Compound, Functional, Remark, Result
"SiBr3/C49-TiSi2(021) (Si-terminated, a < c < b)", RPBE//rev-vdW-DF2, "the same calculation in rev-vdW-DF2 missed its lab check; some starts fell apart, so it may be short-lived", "E_form (ref. HBr(g), SiH4(g), H2(g)) -2.07 eV"
CCHCH(O)CC adsorbed on Ru(10-15), r²SCAN+rVV10//rev-vdW-DF2, the same calculation in rev-vdW-DF2 missed its lab check, "E_form (ref. CH4(g), H2O(g), H2(g)) 5.51 eV"